harmonic transition-state theory on optB88-vdW//rev-vdW-DF2 gives the reaction Ir(hfac)(CO)2* → Ir(CO)2* + hfac* on Ir(111) precovered with 4.3 C2H5 per nm² (1.61 nm² cell, hfac: hexafluoroacetylacetonate) (remark: the same calculation in rev-vdW-DF2 missed its lab check on clean surfaces' barriers; the barrier may be too high, as the path starts above the reactants' lowest state; any barrier to entering the layer is left out; may be too fast, as any rise to the separated fragments isn't counted) a decadic logarithm of the reactive sticking coefficient at 300 °C in the absence of blocking by the layer of -9.7.

DFT (PBEsol) predicts that tetragonal (P42/nmc) ZrO2 with Al on 12.5% of the cation sites and compensating vacancies on 3.12% of the O sites, with the dopants filling adjacent cation planes in turn, normal to the polar phase's c axis (stress-free, Zr28Al4O62 cell) (remark: not checked against measurements) has a min(a<sub>pc</sub>, b<sub>pc</sub>, c<sub>pc</sub>) of 5.031 Å, an intermediate pseudo-cubic cell parameter of 5.066 Å and a largest pseudocubic lattice parameter of 5.187 Å.

DFT (r2SCAN) predicts that Ti-doped antipolar orthorhombic Pbca ZrO<sub>2</sub> with 12.5% of the cation sites occupied by Ti (ε<sub>xx</sub> = ε<sub>yy</sub> = 0% referred to the polar phase's (111) plane, this phase's own lowest-energy orientation, one SQS realization, Zr<sub>28</sub>Ti<sub>4</sub>O<sub>64</sub>) (remark: not checked against measurements) has an energy referenced to the polar Pca21 film of 4.3 meV per formula unit.

r²SCAN on HSE06 geometries predicts that a substitutional Y atom (Y<sub>Ge</sub>) in diamond-cubic Ge (#227) (at the measured lattice, charge 0, spin 1/2, about C3v symmetry, nucleus: Ge with 4 Ge at 2.46 to 2.52 Å, 2.52 Å from the atom with the most spin, mean of 3 alike) (remark: this charge is never the stable one; probably depends on the cell's size; sensitive to the k-mesh) has an atomic spin population (Voronoi partitioning) of 0.030 electrons.

r²SCAN + one-dimensional multiphonon theory with HSE06 coupling gives Pt replacing Ga (Pt<sub>Ga</sub>) in 3C-GaP (total magnetic moment 1 μB for q = -2 and 0 μB for q = -3) (remark: such values missed their lab check badly, and real capture can be far faster) a direct non-radiative multiphonon capture cross-section for electrons at room temperature, defect initially in charge state -2 of 1.4e-18 cm².

ωB97M-V/SMD//B3LYP-D4 gives the first transition state in the aqueous oxidation of the Si-H bond of SiH(SiH3)(OH)-H (a cluster model of silicon) by H2O2 (3 further explicit waters, etchant at 1 mol/L, multistep oxidation; at this point: Si-O forms and H transfer) a Wiberg bond index of the Si–H bond to the leaving group of 0.88, an intrinsic atomic orbital (IAO) charge on the Si center of 0.89 e, a leaving-hydrogen IAO charge of -0.20 e and a WBI of the forming Si–O bond of 0.34.

rev-vdW-DF2 gives the band of the bend of OH bonded to In and Si (one mode per cell) at the reacting site before the step In-O-H* + HfCl4 → In-O-HfCl3* + HCl (earlier: InMe3 binds at O-H and loses Me as CH4, then H2O replaces the grafted group's Me with OH, releasing CH4 (twice)) on α-cristobalite SiO2(101) with 4.9 single silanols per nm² (1.6 nm² cell) (remark: not checked against measurements) an I<sub>IR</sub> per cell (E ⊥ surface) of 100 km/mol.

hybrid DFT (HSE06) gives Se on Si's site next to Te on Si's site in diamond cubic Si (Fd-3m) (charge +1, spin 1/2, about C3v symmetry, nucleus: Si with 4 Si at 2.34 to 2.36 Å, 5.79 Å from the atom with the most spin, mean of 3 alike) (remark: probably depends on the cell's size; sensitive to the k-mesh) an atomic spin population (Voronoi partitioning) of 0.005 electrons, a s-orbital spin population in the atom's PAW sphere of 0.002 electrons and a p contribution to the site's PAW-sphere spin magnetisation of 0.001 electrons.